anatase titania (space group I41/amd), substitutional yttrium impurity at the titanium site next to a substitutional magnesium impurity at the titanium site, defect charge of -1 by r2SCAN meta-GGA (remark: such values missed their lab check) -> initial-state O 1s binding-energy shift from the perfect crystal (one atom 3.2 Å from the defect's centre) -0.23 eV, initial-state O 1s binding-energy shift from the perfect crystal (one atom 3.7 Å from the defect's centre) -0.20 eV, initial-state O 1s binding-energy shift from the perfect crystal (one atom 4.1 Å from the defect's centre) -0.22 eV, initial-state O 1s binding-energy shift from the perfect crystal (one atom 5.9 Å from the defect's centre) 0.30 eV